Formula	Space group	System	Theory	Remark	Result
ordered W₀.₅Mo₀.₅S₁.₅Te₀.₅	P3m1	with -1.5% equibiaxial strain parallel to (0001) in the ordered crystal's frame	HSEsol	-	computed maximum bandgap in the neighbourhood of the Fermi energy 0.968 eV; computed E_gap (HOMO-LUMO) 0.968 eV
Mo₂WTe₆	-	ultrathin sheet	PBEsol	-	conduction band minimum below the vacuum level 3.7 eV
VHfS₄	P2/m	ultrathin sheet, 2 layers thick	LDA	doubtful	vacuum work function 5.8 eV
monoclinic WO3	P21/c	neutral O vacancy (site 6 of 6), 32-atom cell, W-rich	PET-OMAD-S (machine-learned potential)	-	formation enthalpy 1.2 eV
Ge9Si	I-4m2	P substituting for Ge (site 2 of 5), 1 in 27	PET-OMat-S (machine-learned potential)	-	substitution energy 0.2 eV
thorium tritelluride	P2₁/m	-	HSE06	-	computed smallest valence-to-conduction band gap at the same k-point 1.208 eV
In₆TeSe₃S₂	-	iodine at the sulfur position (I_S) in a sheet, on 1 of 6 sublattice sites	PBEsol	doubtful	substitution energy 1.1 eV
Zn4TeSe3	P-43m	-	PBE	-	directional harmonic mean hole mass ⟨1/m_h*⟩⁻¹ 0.196 mₑ; Hill-averaged shear modulus G_H 25.40 GPa; aggregate Young's modulus Y (VRH) 65.54 GPa; stiffness matrix element C11 73.61 GPa; stiffness matrix element C12 41.38 GPa; stiffness matrix element C44 34.45 GPa
TaWMo	-	(100) film, about 8 Å thick (on the ordered crystal's own axes)	PBEsol	-	unit-cell parameter a 4.538 Å; cell length b 13.41 Å; ⟨d_NN⟩ 2.603 Å; thickness between the outermost atoms 6.339 Å
Y₂GeI₂	R-3m	ultrathin sheet, 2 layers thick	MACE-MPA-0+D3(BJ) (machine-learned potential)	-	energy of cleavage 0.3 J/m^2
ordered In₀.₂Ga₀.₈As₀.₂P₀.₈	I-4	-	GFN1-xTB (tight binding)	-	V/N 23 Å^3/atom
ordered Ge₀.₇₅Si₀.₂₅	P3m1	neutral germanium antisite on the silicon site (Ge_Si) (site 2 of 2), 32-atom supercell, Si-rich conditions	MACE-MPA-0 (machine-learned potential)	-	formation enthalpy -0.1 eV
Al4P3As	Pm	neutral Al-on-P antisite (site 1 of 3), 32-atom cell	PBEsol	-	total spin magnetic moment of the cell 1.994 μB; highest spin magnetic moment among all atomic sites 0.164 μB
ordered Mg₀.₂₅Cd₀.₂₅Zn₀.₅S	Amm2	bismuth at the magnesium position (Bi_Mg), on 1 of 4 sublattice sites	PW91	doubtful: the moment doesn't fit the electron count, so bands are partly filled on this k-mesh	total spin magnetic moment of the cell 0.893 μB; highest spin magnetic moment among all atomic sites 0.265 μB
BiSbSTe₂	R3m	-	r2SCAN+rVV10	-	lowest Γ-point phonon frequency excluding acoustic modes (imaginary reported as negative) 38.73 cm⁻¹
NaLiSe	F-43m	-	PBE	-	stiffness matrix element C44 8.27 GPa
(001)-oriented β-antimony dioxide surface	C2/c	11.7 Å slab	PBEsol	-	vacuum work function 5.4 eV
(010)-oriented Pt₃S₂Se₄ surface	Cm	3.7 Å slab	PBE	doubtful: it includes the strain energy of another functional's geometry	E_surf 0.6 J/m^2
ordered Ca₃Si₀.₅Ge₀.₅O	Imm2	-	PBEsol	-	D_calc 3.049 g/cc; ⟨d_NN⟩ 2.487 Å; unit-cell parameter a 6.591 Å; cell length b 9.323 Å; c lattice constant 6.614 Å; average distance from Ge to its 12 nearest neighbors 3.303 Å
Pb3ZrTi2O9	Cmm2	-	PBE	-	unit-cell parameter a 5.568 Å; cell length b 16.71 Å; c lattice constant 4.615 Å
(100)-oriented Ti₂W₃ surface	C2/m	6.4 Å slab	EAM (force field)	-	E_surf 2.7 J/m^2
(110)-oriented FeCoPtNi surface	P4mm	5.5 Å slab	r2SCAN	-	density of states within about 0.2 eV of the Fermi energy 0.728 states/eV per atom; degree of spin polarisation around E_F -55.52 %; highest spin magnetic moment among all atomic sites 3.229 μB
TaWO₄	Cmmm	-	LDA	doubtful: the cell's symmetry or starting geometry may have kept it from a lower structure	density of states within about 0.4 eV of the Fermi energy 0.407 states/eV per atom
(110)-oriented zinc-blende Si₀.₅Ge₀.₅ surface	-	hydrogen-terminated film, 3.9 Å thick	revPBE	-	conduction band minimum below the vacuum level 2.7 eV